{"compound": "adsorbate-free Cu(100) surface", "system": "ordered monolayer of the phosphonic acid C10H6F17O3P (R-PO(OH)2 → RPO3H* + ½ H2, R = 1H,1H,2H,2H-perfluorodecyl)", "method": "rev-vdW-DF2", "remark": "not checked against measurements; a small difference, which magnifies errors", "incremental reaction energy per added molecule (2.25 → 2.63 nm⁻², negative if exothermic) [eV]": -3.0, "incremental reaction energy per added molecule (2.63 → 3.16 nm⁻², negative if exothermic) [eV]": -1.4}